Simulation summary

VMoIrPt (#47) by DFT-r2SCAN → states at Fermi level with spin-orbit coupling 0.52 per eV per atom
HfNi2Zn (Fm-3m) by DFT-r2SCAN (remark: metallic, and in good metals electrons carry most of the heat) → bulk over shear modulus 3.25, longitudinal sound speed 4.65 km/s, transverse sound speed 2.17 km/s, mean sound speed 2.45 km/s, Debye temperature 306 K, minimum lattice thermal conductivity 0.88 W/(m K)
LaC2AtO6 (#15) by r²SCAN shifted to the HSE06 gap → onset of direct absorption at 1 per μm 3.95 eV, calculated onset above band gap 0.06 eV, onset of direct absorption at 10 per μm 5.05 eV, direct absorption at 589 nm 0.00 per μm, efficiency of an ideal solar cell 0.5 μm thick by direct absorption 0.1 %
RbLi2SeCl (#107) by r²SCAN+rVV10 → electron density of states mass 0.41 m_e, effective density of conduction states at 300 K 6.6e+18 per cm³, distance to the next conduction band 1.46 eV, hole mass 1.8 m_e, hole density of states mass 8.7 m_e, effective density of valence states at 300 K 6.4e+20 per cm³
Na3LiRuO5 (#2) by DFT-r2SCAN → mean spins with what they induce (Ru) 2 μB
Ba3UN4 (#42) by r²SCAN shifted to the HSE06 gap → calculated onset above band gap 0.42 eV, onset of direct absorption at 10 per μm 2.74 eV, direct absorption at 589 nm 0.51 per μm, efficiency of an ideal solar cell 0.5 μm thick by direct absorption 17.3 %
ScCu9In2 (#166) by DFT-r2SCAN → permittivity at 633 nm (ε1) -12, permittivity at 633 nm (ε2) 20
Ag2SBr2 (#12) by DFT-HSE06 → calculated band gap 0.0 eV